At the PBEsol level, the β-RbCuC2 (110) surface (12.6 Å thin film) shows a conduction band minimum below the vacuum level of 2.82 eV.

At the MACE-MPA-0 (machine-learned potential) level, Sc4As2PSe in P4/mmm shows a shear sound speed (polycrystalline) of 3.726 km s⁻¹ and a Debye temperature (elastic) of 451.7 K.

According to TM, the IrRhZnSn (110) surface in F-43m, cubic (4.4 Å thin film) (remark: doubtful: it includes the strain energy of another functional's geometry) has a γ_surf of 1.80 J/m².

According to HSE06, Ca2HfPbO6 in P21/c has a calculated minimum direct band gap of 4.319 eV.

According to TPSS, K2PtI2Br2 in Cmmm, orthorhombic (remark: doubtful: it includes the strain energy of another functional's geometry) has an E_mix (ref. K2PtBr4 and K2PtI4, both P4/mmm) of 3.813 meV per atom.

At the HSE06 level, InNiO3 in R3c, rhombohedral (remark: doubtful) shows a calculated widest gap in the density of states around E_F of 0.523 eV and a calculated occupied-unoccupied gap of 0.000 eV.

According to HSE06, a substitutional strontium impurity at the calcium site in tetragonal CaWO4 (with 12.5% strontium) has a calculated widest gap in the density of states around E_F of 5.628 eV and a calculated occupied-unoccupied gap of 5.628 eV.

At the HSE06 level, a substitutional nickel impurity at the lithium site in cation-ordered rock-salt Li3NbO4 (1/12 substitution) shows a calculated occupied-unoccupied gap of 1.830 eV, a total spin magnetic moment of the cell of 1 μ_B and a maximum site-projected spin moment of 0.970 μ_B.

According to MACE-MPA-0 (machine-learned potential), RuIr2Co in I4/mmm, tetragonal (remark: without LO-TO splitting) has a top zone-centre optical mode of 196 cm^-1.

According to PBEsol, Na3LiMn2Br4Cl4 in Pm has a G_VRH of 10.15 GPa, a Young's modulus (Voigt–Reuss–Hill average) of 25.53 GPa, a maximum zone-centre phonon frequency ω_max of the modelled cell of 277.4 cm^-1, a maximum site-projected spin moment of 4.450 μ_B, an E_mix (ref. Li2MnBr2Cl2 and Na2MnBr2Cl2, both Pmm2) of 3.824 meV per atom and a ν_H of 0.257.

According to PET-OMAD-S (machine-learned potential), the SrRuSb2 (100) surface in P4/nmm, tetragonal (8.7 Å thin film) has a γ_surf of 0.85 J/m².

According to HSE06, a substitutional zinc impurity at the aluminum site in orthorhombic AgAlO2 (1/8 substitution) has a calculated widest gap in the density of states around E_F of 1.356 eV, a calculated occupied-unoccupied gap of 0.607 eV, a total spin magnetic moment of the cell of 1 μ_B and a maximum site-projected spin moment of 0.412 μ_B. As measured, undoped AgAlO2 (orthorhombic β, Pna21) has a band gap of 2.95 eV.

At the r2SCAN level, the CsRbOsO4 (100) surface in I-4, tetragonal (6.6 Å thin film) shows a γ_surf of 0.17 J/m².

At the PET-OMAD-S (machine-learned potential) level, Cs2KRbTe6 in Cm, monoclinic shows a V/N of 40.3 Å3/atom.

At the TM level, LaNiGa3 in I-4m2, tetragonal (remark: doubtful: it includes the strain energy of another functional's geometry) shows an enthalpy of formation of -0.61 eV per atom.

At the r2SCAN level, VIn4 in Im-3m, cubic shows an enthalpy of formation of -0.02 eV per atom.